compound & space group & case & method & cell volume per atom [A^3/atom] \\
\hline
Mg3Zn3SSe5 & Cm & 1 + 1 superlattice & PET-OMat-S (machine-learned potential) & 24.6 \\
HfTaZr2Nb2N6 & P3m1 & 2 + 2 superlattice & r²SCAN & 11.3 \\
tantalum indium selenide TaInSe2 & #187 & - & PBEsol & 23.0 \\
CHfNZr & #187 & (4,4) superlattice & PBE & 12.4 \\